DFT results

Compound & Space group & System & Functional & Remark & Result & experiment \\
\hline
Bi$_{2}$SSe$_{2}$Sn & Imm2 & ε_[010] = +0.5%, uniaxial & GGA-PBE & - & lattice parameter a 4.604 Å; unit cell dimension b 6.105 Å; c 11.76 Å; ρ$_{calc}$ 7.303 g/cm³; mean nearest-neighbor separation 2.982 Å; shortest Sn–X distance (X in the first shell) 2.968 Å & - \\
ordered Sn$_{0.25}$Si$_{0.75}$O$_{2}$ & Immm & - & r2SCAN+D3(BJ)-ATM & - & m$_{e}$* 0.37 mₑ & - \\
CoFeMn$_{2}$ & F$\bar{4}$3m & - & PET-OMat-S (machine-learned potential) & - & formation energy from the elements 0.04 eV atom⁻¹ & - \\
EuZrS2F2 & P4mm & - & GGA-PBEsol & - & atomic volume 15.4 A^3/atom & - \\
LiPSe2 & C2/m & - & WC & - & B$_{0}$ 27 GPa & - \\
BaHgPb & C2/m & (001)-plane biaxial strain: +1.5% & GGA-PBEsol & - & electronic DOS in a window of about ±0.2 eV centered on the Fermi energy 0.248 states/eV per atom; E(ε) − E(0) 2.927 meV/atom; average in-plane stress (tensile positive) 1.055 GPa & - \\
Ca$_{2}$O$_{6}$SeTe & Pm & - & GGA-PBEsol & - & atomic volume 14.2 A^3/atom & - \\
ordered Ti$_{0.5}$Zr$_{0.5}$Ge & P$\bar{6}$m2 & - & GGA-PBEsol & - & Fermi-level density of states 0.879 states/eV per atom; average v$_{F}$ 3.578 10⁵ m/s; polycrystalline shear modulus in the Voigt-Reuss-Hill approximation 49.90 GPa; Young's modulus (Voigt–Reuss–Hill average) 131.6 GPa; polycrystalline Poisson's ratio ν (Hill average) 0.319; longitudinal sound velocity v$_{l}$ (polycrystalline) 5.264 km s⁻¹ & - \\
Br$_{6}$FeMn & R3 & (0001)-plane biaxial strain: +1.2% & rev-vdW-DF2 & - & lattice parameter a 6.454 Å; c 17.86 Å; ρ$_{calc}$ 4.562 g/cm³; mean nearest-neighbor separation 2.509 Å; shortest Br–X distance (X in the first shell) 2.501 Å; maximum first-shell bond length around bromine 2.561 Å & - \\
TiHfO4 & Cmmm & - & HSE & - & calculated band gap 3.72 eV & TiHfO4 (orthorhombic, Pbcn): optical gap = 3.42 eV (film, as deposited, indirect allowed transition, XPS Hf:Ti 0.48:0.52, optical absorption) \\
Na$_{2}$NbO$_{4}$Zn & P$\bar{6}$m2 & lattice parameters set to Na$_{2}$ZnVO$_{4}$ values & GGA-PBE & - & electronic DOS in a window of about ±0.2 eV centered on the Fermi energy 0.115 states/eV per atom & - \\
ordered ZnSe$_{0.5}$Te$_{0.5}$ & P2 & - & GGA-PBE & - & hole effective mass m$_{h}$* harmonically averaged over directions 0.126 mₑ & - \\
F$_{7}$KNa$_{2}$Ni$_{2}$ & I4/mmm & - & PBE+U & - & net spin moment 0.00 μB/atom & - \\
AlB$_{3}$N$_{4}$ & R3m & under 3 GPa & GGA-PBE & - & atomic volume 7.0 A^3/atom & - \\
ordered Ba$_{0.5}$Sr$_{0.5}$Bi$_{3}$ & P4/mmm & ε_[100] = -1%, uniaxial & GGA-PBEsol & - & atomic volume 31.8 A^3/atom & - \\
2H-tungsten(IV) selenide & P6$_{3}$/mmc & (0001)-plane biaxial strain: +0.8% & GFN1-xTB (tight binding) & - & E(ε) − E(0) 1.516 meV/atom; average in-plane stress (tensile positive) 1.570 GPa & - \\
Ba2LaFe3O9 & P-3m1 & at 5 GPa & GGA-PBE & - & net spin moment 0.66 μB/atom & - \\
BGaP$_{2}$ & I2$_{1}$2$_{1}$2$_{1}$ & - & WC & - & hole effective mass m$_{h}$* harmonically averaged over directions 0.327 mₑ & - \\
W4SeS7 & Cm & -3% biaxial strain in the (100) plane & PET-OMat-S+D3(BJ) (machine-learned potential) & - & E(ε) − E(0) 28.63 meV/atom; average in-plane stress (tensile positive) -8.973 GPa & - \\
Al$_{2}$BaHfO$_{6}$ & R32 & - & GGA-PBEsol & - & atomic volume 10.8 A^3/atom & - \\
BiLa$_{2}$O$_{6}$Ru & R3 & under 5 GPa & GGA-PBE & - & ρ$_{calc}$ 7.957 g/cm³; mean nearest-neighbor separation 2.145 Å; shortest La–X distance (X in the first shell) 2.373 Å; maximum first-shell bond length around lanthanum 2.588 Å & - \\
CoCu & R$\bar{3}$m & - & MEAM (force field) & - & lowest zone-center optical phonon frequency (negative if imaginary) 124.8 cm^-1 & - \\
MoS$_{3}$SeW & Cm & (100)-plane biaxial strain: +0.75% & r2SCAN+rVV10 & - & hole effective mass m$_{h}$* harmonically averaged over directions 0.720 mₑ & - \\
ordered Sc$_{0.6}$Al$_{0.4}$N & R$\bar{3}$m & - & GGA-PBE & - & hole effective mass m$_{h}$* harmonically averaged over directions 0.447 mₑ & - \\
LuScCl6 & R3 & - & PET-OMat-S+D3(BJ) (machine-learned potential) & without LO-TO splitting & maximum zone-center phonon frequency (no LO-TO splitting) 308 cm^-1 & - \\
S$_{4}$SnV & P2/m & (100)-plane biaxial strain: +1.5% & HSE & not the ground state & highest spin magnetic moment among all atomic sites 1.159 μB & - \\
GaSn & P6$_{3}$/mmc & - & PET-OMAD-S (machine-learned potential) & - & formation energy from the elements 0.05 eV atom⁻¹ & - \\
Al$_{2}$As$_{5}$Ga$_{4}$P & Cm & (100)-plane biaxial strain: +3% & PBE0@PBE & - & calculated band gap 1.78 eV & - \\
BiSSb$_{3}$Se$_{3}$Te$_{2}$ & Cm & - & GGA-PBE & doubtful: the gap is so narrow that the bands may be crossed or inverted & calculated band gap 0.13 eV & - \\
LaYPt4Si4 & Cmmm & - & SCAN & doubtful: it includes the strain energy of another functional's geometry & formation energy from the elements -1.27 eV atom⁻¹ & - \\
PtPdS4 & P21/c & - & HSE06@PBE & - & calculated smallest valence-to-conduction band gap at the same k-point 1.902 eV & - \\
PbSeSnTe & P4/mmm & - & DFT-LDA & - & atomic volume 29.0 A^3/atom & - \\